First-principles data

| Formula | Symmetry | Method | E(lowest non-FM order) − E(FM) [meV per magnetic atom] |
|---|---|---|---|
| AgCu$_{5}$Ge$_{5}$BO$_{18}$ | P1, #1 | r²SCAN+U | -19.8 |